{"compound": "Y2TaGeC2", "space_group": "P63/mmc", "method": "DFT (r2SCAN)", "volume [A^3/atom]": 16.5}
{"compound": "As1 Be1 Br3 Mg2", "space_group": "P-3m1", "system": "interstitial H", "method": "the study of a defect (r2SCAN+rVV10, against HSE06's band edges)", "defect formation energy for a midgap Fermi level, minimized over the allowed atomic chemical potentials [eV]": 1.72}